When AlBN<sub>2</sub> (No. 156) (under biaxial strain of -3.6% in the (0001) plane, other dimensions fixed) is calculated with HSE06@PBE, the calculated bandgap energy is 5.1 eV.
When NbWMo<sub>3</sub> (No. 42) (-1% isotropic strain within the (001) plane) is calculated with GGA-PBEsol, the near-Fermi-level density of states (DOS, window half-width ≈ 0.2 eV) is 0.500 states/eV per atom and the direction-averaged in-plane stress σ<sub>ip</sub> (positive for tension) is -4.599 GPa.
When HfTiZr<sub>2</sub>S<sub>8</sub> (No. 21) (under biaxial strain of +3% in the (100) plane, other dimensions fixed) is calculated with GFN1-xTB (tight binding), the energy relative to the unstrained structure is 14.21 meV atom⁻¹ and the direction-averaged in-plane stress σ<sub>ip</sub> (positive for tension) is 3.093 GPa.
When B2 NiAl (+1.5% isotropic strain within the (001) plane) is calculated with revPBE (remark: doubtful), the energy relative to the unstrained structure is 2.170 meV atom⁻¹.
When Cd<sub>2</sub>SeS (No. 31) is calculated with GGA-PBEsol (remark: doubtful), the hole eff. mass (directional harmonic avg.) is 0.186 m_0.
We ran rVV10 on ScGe<sub>2</sub>InTe<sub>5</sub> (No. 156) (under biaxial strain of +1% in the (0001) plane, other dimensions fixed) and found that its nearest-neighbor distance averaged over all atoms is 2.963 angstrom, its minimum distance from Ge to its nearest neighbors is 2.983 angstrom and its longest Ge–X distance (X = first-shell neighbor) is 3.154 angstrom.
Measurements on LuAlO3 (Pnma) find a density of 8.4 g/cm³ (298 K, Ce-activated). When LuAlO<sub>3</sub> (No. 155) is calculated with GGA-PBE, the mass per unit volume is 7.458 g/cm3, the nearest-neighbor distance averaged over all atoms is 2.007 angstrom, the cell length a is 5.265 angstrom and the average Lu-site bond length (6 nearest neighbors) is 2.213 angstrom.
When InScN2 (P3m1) is calculated with PET-MAD-S 1.6 (machine-learned potential), the isotropic shear modulus μ (Hill approximation) is 46.72 GPa, the polycrystalline Young's modulus (Hill) is 125.3 GPa, the elastic stiffness c11 is 220.7 GPa, the elastic stiffness c12 is 116.0 GPa, the elastic stiffness c13 is 106.3 GPa and the elastic stiffness c33 is 135.5 GPa.
We ran PBE+D3(BJ) on CuSnO2 (P4mm) (+3% uniaxial strain along [001]) and found that its mean atomic volume is 15 Å³/atom.
We ran PBEsol+D3(BJ) on Li<sub>6</sub>CSe (No. 187) (P = 9 GPa) and found that its near-Fermi-level density of states (DOS, window half-width ≈ 0.2 eV) is 0.099 states/eV per atom.
We ran GGA-PBEsol on LaNi<sub>3</sub> (No. 166) (under uniaxial strain of +2% in the [1-100] direction) and found that its energy relative to the unstrained structure is 1.967 meV atom⁻¹ and its axial stress under uniaxial loading (tensile positive) is 2.178 GPa.
When LuAl<sub>3</sub>O<sub>6</sub> (No. 146) is calculated with HSE06@PBE, the calculated bandgap energy is 7.2 eV.
Measurements on SiC (4H, P63mc) find a hole mass of 1 m_e (density-of-states). We ran PBE+D3 on SiC (No. 156) and found that its hole eff. mass (directional harmonic avg.) is 0.573 m_0.
When MnGeO<sub>3</sub> ilmenite (uniaxial strain ∥ [0001]: -3.6%, transverse dimensions constant) is calculated with r2SCAN meta-GGA, the net spin moment is 0.0 Bohr magnetons per atom.
We ran MACE-MPA-0+D3(BJ) (machine-learned potential) on TlGaSSe (No. 156) (remark: without LO-TO splitting) and found that its maximum zone-center phonon frequency (no LO-TO splitting) is 287 1/cm.
Experimentally, SbO2 (phase not stated) has an optical gap of 2.95 eV (UV spectroscopy). We ran GGA-PBEsol on β-SbO2 (C2/c) and found that its calculated bandgap energy is 2.2 eV.
We ran MACE-MPA-0 (machine-learned potential) on HfZr2TaN4 (P4mm) and found that its ΔE<sub>f</sub> is -1.6 eV per atom.
We ran GGA-PBEsol on PtAuIn<sub>4</sub> (No. 166) (+0.75% isotropic strain within the (0001) plane) and found that its mean atomic volume is 22 Å³/atom.
In experiments on MgSe (Fm-3m), the formation enthalpy is -272 kJ/mol (NaCl type (B1), 298 K). We ran PET-OMat-S (machine-learned potential) on rock-salt MgSe (No. 225) and found that its ΔE<sub>f</sub> is -1.2 eV per atom.
When Ni<sub>2</sub>InSb (No. 4) is calculated with MACE-MPA-0 (machine-learned potential), the mean atomic volume is 17 Å³/atom.
When CuAlCl<sub>4</sub> (No. 112) (under uniaxial strain of -0.5% in the [001] direction) is calculated with GGA-PBEsol, the mean transverse strain ε<sub>trans</sub> is 0.271 %.
We ran HSE06 hybrid DFT on a two-dimensional crystal of HfSSe and found that its calculated direct band gap is 1.376 eV.
When HgZn<sub>3</sub>Se<sub>2</sub>Te<sub>2</sub> (No. 25) (+1% isotropic strain within the (001) plane) is calculated with r2SCAN meta-GGA, the calculated bandgap energy is 0.7 eV.
When Ge<sub>5</sub>Si (No. 156) is calculated with GGA-PBEsol, the calculated bandgap energy is 0.3 eV.
We ran GGA-PBEsol on PtNiGe<sub>2</sub> (No. 14) (uniaxial strain ∥ [001]: -3.6%, transverse dimensions constant) and found that its nearest-neighbor distance averaged over all atoms is 2.359 angstrom, its minimum distance from Ni to its nearest neighbors is 2.327 angstrom and its longest Ni–X distance (X = first-shell neighbor) is 2.866 angstrom.
When AlIn<sub>3</sub>N<sub>4</sub> (No. 221) is calculated with SevenNet-l3i5 (machine-learned potential), the mean atomic volume is 12 Å³/atom.
When Ba<sub>2</sub>ZrSnO<sub>6</sub> (No. 123) is calculated with MS2 (remark: doubtful: it includes the strain energy of another functional's geometry), the ΔE<sub>f</sub> is -3.0 eV per atom.
When Sn4C3Ge (P3m1) (+1.5% biaxial strain in the (11-20) plane, other dimensions held) is calculated with GGA-PBEsol, the near-Fermi-level density of states (DOS, window half-width ≈ 0.2 eV) is 0.267 states/eV per atom, the energy relative to the unstrained structure is 5.253 meV atom⁻¹ and the direction-averaged in-plane stress σ<sub>ip</sub> (positive for tension) is 3.290 GPa.
We ran GGA-PBEsol on La2Mn3Ir3Ge4 (P2/m) (-0.75% biaxial strain in the (001) plane) (remark: doubtful) and found that its energy relative to the unstrained structure is 1.585 meV atom⁻¹.
When In<sub>2</sub>GaP<sub>3</sub> (No. 156) is calculated with GFN1-xTB (tight binding), the incompressibility is 70 GPa.
We ran revTPSS on VCuCl<sub>2</sub>F (No. 12) and found that its largest local spin magnetic moment μ<sub>spin</sub> is 2.508 μ_B.
We ran PBE+U on Li<sub>3</sub>Cr<sub>3</sub>FeO<sub>8</sub> (No. 2) and found that its largest local spin magnetic moment μ<sub>spin</sub> is 4.270 μ_B.